DFT results

[DFT-PBE] TaNbCN (Pmm2, orthorhombic), 2/2 SL: ΔH_f = -0.71 eV atom⁻¹
[DFT-PBE] BaPbAsI (Pmm2, orthorhombic) (remark: doubtful: the gap is so narrow that the bands may be crossed or inverted): computed band gap E_g = 0.13 eV
[DFT-PBEsol] CaLaBi (Cmm2, orthorhombic), 2/2 SL: mean density of states in a window of roughly ±0.4 eV centred on E_F = 0.810 states/eV per atom
[LAK] SnPb (P4/mmm), 1 + 1 superlattice: V/N = 32.4 A^3/atom
[rev-vdW-DF2] HfSSe (P3m1, trigonal): ΔH_f = -1.61 eV atom⁻¹
[vdW-DF-cx] ZrTiN (Pmn2₁, orthorhombic): V/N = 14.0 A^3/atom
[DFT-PBE] FeNiB₂ (Pmn2₁, orthorhombic): V/N = 7.9 A^3/atom
[DFT-PBE] Ti₄Al₂BiSb (Pmmm, orthorhombic), 1/1 SL: V/N = 18.4 A^3/atom
[SevenNet-0 (machine-learned potential)] HfZrW2N4 (P-3m1), 1 + 1 superlattice: incompressibility = 385 GPa
[DFT (LDA)] InGaS₂, ultrathin sheet, bilayer, 180° twist, S on top of Ga (remark: doubtful): ionization potential (IP) = 5.90 eV
[DFT-PBEsol] ZrRu3C (Pm-3m) (remark: doubtful: it includes the strain energy of another functional's geometry): ΔH_f = -0.36 eV atom⁻¹
[SCAN] AlB₂N₃ (P3m1, trigonal): computed band gap E_g = 3.66 eV
[r2SCAN+D3(BJ)] BiSbSe₂Te, ultrathin sheet, bilayer, 180° twist, Se on top of Sb: electron affinity χ = 4.58 eV
[rev-vdW-DF2] CrPCl, ultrathin sheet, bilayer, 180° twist, P on top of Cr: cell parameter a = 3.465 Å, mean nearest-neighbour distance = 2.353 Å, height difference Δz between the highest and lowest atoms = 8.229 Å, centre-to-centre interlayer spacing = 5.617 Å
[r2SCAN+D3(BJ)] NbMoSe₂S₂ (Pm, monoclinic), 2/2 SL: mean density of states in a window of roughly ±0.4 eV centred on E_F = 0.419 states/eV per atom
[GFN1-xTB (tight binding)] MoWS₃Se (P3m1, trigonal), 2/2 SL: computed band gap E_g = 0.64 eV
[DFT-PBE] WSSe, sheet, two layers, parallel, Se over a hollow (remark: doubtful): ionization potential (IP) = 5.61 eV
[DFT-PBE] Mg₂Cu₄SnSi (P3̄m1, trigonal), 2/2 SL: D_calc = 5.925 g/cm3, mean nearest-neighbour distance = 2.470 Å, cell parameter a = 4.428 Å, lattice parameter c = 14.84 Å, mean bond length at the Sn site for 14-fold coordination = 2.990 Å, mean bond length at the Si site for 14-fold coordination = 2.861 Å
[MACE-MPA-0 (machine-learned potential)] GaS (gallium(II) sulfide), ultrathin sheet (remark: doubtful: it includes the strain energy of another functional's geometry): ΔH_f = -0.66 eV atom⁻¹
[DFT-PBE] MnFeCo2Pd2Ni2 (Pmmm), 1 + 1 superlattice: V/N = 12.6 A^3/atom
[MACE-MPA-0+D3(BJ) (machine-learned potential)] GaAlAsP (P4̄m2, tetragonal), 4/4 SL: V/N = 21.5 A^3/atom
[DFT-PBE] Ti₂PI (P6̄m2, hexagonal): Debye characteristic temperature from elastic data = 378.0 K
[optB88-vdW] 2H-copper gallium oxide (P6₃/mmc, hexagonal) (remark: doubtful): harmonic average of the effective mass of holes over crystal directions = 3.572 m_e
[DFT-PBE] HfZrO₄ (HZO) (Pc, monoclinic): computed band gap E_g = 3.79 eV